First-principles data

1. SnSi3C4 (space group P-43m, no. 215): DFT (LDA) (remark: doubtful: it includes the strain energy of another functional's geometry) excess enthalpy over a mechanical mixture of F-43m SiC and F-43m SnC 87.24 meV atom⁻¹
2. SbOBr3 (space group C2/m, no. 12): DFT (LDA) (remark: doubtful: the average over energy may be far from the value at the Fermi level itself, and can even change the other way) electronic density of states near the Fermi level (within about 0.4 eV) 0.376 states/eV per atom
3. hafnium zirconium selenide Hf3ZrSe8 (space group P2/m, no. 10): DFT-PBEsol (remark: doubtful: it includes the strain energy of another functional's geometry) formation energy per atom -1.33 eV/atom
4. awaruite (FeNi3), (111) facet, 8.2 Å thick film: vdW-DF-cx (remark: doubtful: it includes the strain energy of another functional's geometry) γ_surf 2.84 J/m²
5. aluminum gallium nitride AlGa7N8 (space group F-43m, no. 216): SevenNet-l3i5 (machine-learned potential) cell volume per atom 11.6 Å³/atom
6. Pt-Pd-Ni compound PtPdNi2 (space group Pmmm, no. 47): EAM (force field) (remark: without LO-TO splitting) top zone-centre optical mode 255 1/cm
7. L10 GaMn: DFT (LDA) electronic density of states near the Fermi level (within about 0.2 eV) 0.498 states/eV per atom, avg. Fermi velocity v_F 4.892 10⁵ m/s, electron spin polarization in an energy window around E_F -30.15 %, largest local spin magnetic moment μ_spin 2.732 μ_B
8. (100)-oriented orthorhombic magnesium germanium nitride surface, 11.0 Å thick film: MACE-MPA-0+D3(BJ) (machine-learned potential) γ_surf 2.10 J/m²
9. Cu (space group Fm-3m), (001) surface, 8.9 Å film: DFT-PBE (remark: doubtful) electronic density of states near the Fermi level (within about 0.2 eV) 0.327 states/eV per atom
10. titanium niobium tantalum carbide Ti2NbTa2C5 (space group R3m, no. 160), P incorporated on the C sublattice (P_{C}) (site 3 of 5), with 20% phosphorus: SCAN electronic density of states near the Fermi level (within about 0.4 eV) 0.404 states/eV per atom
11. Ir-Al compound Ir3Al (space group Pm-3m, no. 221), neutral vacant Al site (Va_{Al}), supercell size: 32 atoms, chemical potential limit: Ir-rich: DFT-r2SCAN energy of formation 2.23 eV
12. monoclinic gallium oxide, N incorporated on the O sublattice (N_{O}) (site 3 of 3), with 16.7% nitrogen: HSE06@PBE calculated HOMO-LUMO energy gap ΔE_HL 1.835 eV, total spin magnetic moment of the cell 1 μ_B, largest local spin magnetic moment μ_spin 0.296 μ_B
13. beta-GaS (space group P63/mmc), sheet, 2 layers: HSE06@PBE CBM depth below vacuum 3.63 eV
14. nickel thallium sulfide Ni3Tl2S2 (space group R-3m, no. 166): DFT-r2SCAN electronic density of states near the Fermi level (within about 0.4 eV) 0.535 states/eV per atom
15. Os2Ru2GeSn3 (space group P1): DFT-PBEsol crystallographic density D_x 12.81 g/cc, avg. NN distance r_NN 2.557 Å, cell length a 5.069 Å, cell length b 5.081 Å, c-axis length 5.093 Å, mean bond length at the Ru site for 13-fold coordination 2.903 Å
16. Mn-Zn-Al compound Mn2ZnAl (space group P4/mmm, no. 123), (110) facet, 3.8 Å thick film: DFT (LDA) E_vac − E_F 4.28 eV
17. niobium tungsten sulfide NbW3S8 (space group Cm, no. 8), nanosheet, 1-layer: DFT (LDA) electronic density of states near the Fermi level (within about 0.2 eV) 0.304 states/eV per atom
18. Al-Cu compound Al2Cu (space group P-3m1, no. 164), neutral vacant Al site (Va_{Al}), 27 atoms per supercell: DFT (LDA) electronic density of states near the Fermi level (within about 0.4 eV) 0.318 states/eV per atom
19. indium aluminum oxide InAlO3 (space group C2/m, no. 12): DFT-PBE shortest interatomic contact 1.774 Å
20. GeSb2S2Te2, Sn substituting for Sb (site 1 of 2) in a sheet, 25% Sn: DFT-r2SCAN (remark: doubtful) E_vac − E_F 5.05 eV
21. SnSi3O8 (space group P2, no. 3): PBE+D3 (remark: doubtful: it includes the strain energy of another functional's geometry) formation energy per atom -2.25 eV/atom
22. gallium tin telluride GaSnTe2 (space group P4/mmm, no. 123), (110) facet, 15.2 Å thick film: PET-MAD-S 1.6 (machine-learned potential) γ_surf 0.23 J/m²
23. CdZn2Se3 (space group P3m1), neutral Cd vacancy, 24-atom cell: DFT-HSE06 calculated maximum gap around the Fermi energy 1.387 eV, calculated HOMO-LUMO energy gap ΔE_HL 0.000 eV, largest local spin magnetic moment μ_spin 0.285 μ_B
24. NbSe2Br2 (space group C2/m): PBE+D3(BJ) formation energy per atom -0.87 eV/atom